{"compound": "hydroxylated α-cristobalite SiO₂(101) with 4.9 single silanols per nm²", "system": "etch step (*O)3Si(OH) + HF(g) + NH3(g) → (*O)2SiF(OH) + *OH + NH3(g) (HF breaking the Si-O back bond, with NH3 as the proton's relay), cell area 1.63 nm²", "method": "rev-vdW-DF2//r2SCAN+rVV10", "remark": "r2SCAN+rVV10 missed its lab check on barriers; a barrierless path may exist; a better way to the gas may need less; a higher saddle may lie on the way; other bonds change too; the saddle covers only a later part of the step", "maximum energy climb along the path through desorption, from any state to a later one [eV]": 1.91}
{"compound": "(111) BaF₂", "system": "reaction Ba* + 2 F* + TMEDA(g) → Ba vacancy + BaF2(TMEDA)(g) (TMEDA = tetramethylethylenediamine) at a top Ba atom (originally bonded to 7 F), cell area 1.48 nm²", "method": "ωB97M-V//r2SCAN+rVV10", "remark": "not checked against measurements", "energy change of the overall reaction per etched atom [eV]": 4.92}
{"compound": "cassiterite (SnO₂)", "system": "Al_{Sn}–Nb_{Sn} pair, charge +1, spin 1/2, about Cs symmetry, nucleus: Nb with 6 O at 1.89 to 2.08 Å, part of the defect, 4.69 Å from the atom with the most spin", "method": "HSE06", "remark": "transition-metal guests' couplings missed their lab check", "isotropic hyperfine parameter a(⁹³Nb) [MHz]": -0.32, "axial part (A∥ − A_iso)/2 of the niobium-93 hyperfine tensor [MHz]": 0.17}
{"compound": "a-In–Ga–Zn–O with cation ratio In:Ga:Zn = 3:2:1", "system": "O atom (bonded to 2 In and 2 Zn at 1.88 to 2.48 Å), quenched structure 5, no defects", "method": "r2SCAN with semicore states", "remark": "such values missed their lab check; a learned potential made the glass; the sign means little, as η is near 1", "NQCC C_Q for ¹⁷O [MHz]": -1.47}